Simulation summary

When Sr substituting for Rh in Ti2Rh (I4/mmm) (1 in 9) is calculated with PET-OMat-S (machine-learned potential), the substitution energy E_sub is 5.58 eV.
We ran SevenNet-l3i5 (machine-learned potential) on a Hf-for-Ti substitution (14-fold site) in intermetallic Ti3Co4Zn (R-3m) (1 in every 12 substituted) and found that its substitution energy E_sub is 0.03 eV.
When a W-for-Ti substitution (14-fold site) in intermetallic Ti3NbMn4 (Pmmm) (1 in every 12 substituted) is calculated with optB88-vdW (remark: doubtful: it includes the strain energy of another functional's geometry), the substitution energy E_sub is 0.04 eV.
When W substituting for Sc (next to 9 Ag and 1 Au) in Sc2AuAg3 (P4mm) (1 in 8) is calculated with GGA-PBEsol, the substitution energy E_sub is 3.59 eV.